Computed values

HNaRb₂Te (P4/mmm, tetragonal)
functional: r²SCAN
computed Eg: 1.58 eV

AgAl₂CuS₄ (I4̄2m, tetragonal)
functional: LDA
elastic constant C13: 77.85 GPa
elastic constant C33: 113.4 GPa
elastic constant C44: 37.28 GPa
isotropic Poisson ratio (VRH): 0.358
polycrystalline longitudinal elastic wave velocity vl: 5.758 km s⁻¹
aggregate shear-wave velocity VS: 2.705 km s⁻¹

PbBiO2F (P21/m)
functional: r²SCAN
remark: without LO-TO splitting
highest phonon wavenumber at q = 0 (without LO–TO splitting): 484 1/cm

AlNb₃SnW₃ (R3, rhombohedral)
functional: PBEsol
formation energy per atom: -0.08 eV per atom

Mg2Al2S3Te2 (P-3m1)
functional: mTASK
electron effective mass m*: 0.34 m0

C₂Mo₂NbTa (P3m1, trigonal)
functional: PBEsol
lowest Γ-point phonon frequency excluding acoustic modes (imaginary reported as negative): 82.52 1/cm
e-ph resistivity at room temperature (I ∥ ab): 13.15 micro-ohm cm
c-axis electron-phonon resistivity at room temperature: 10.78 micro-ohm cm
electron-phonon coupling constant λ: 0.317
mean free path le of conduction electrons at room temperature: 9.779 nm

AlCuHf₂ (Amm2, orthorhombic)
functional: r²SCAN
formation energy per atom: -0.27 eV per atom

Al₂CaSb₂ (R3̄m, rhombohedral)
functional: HSE06
computed minimum direct energy gap: 1.194 eV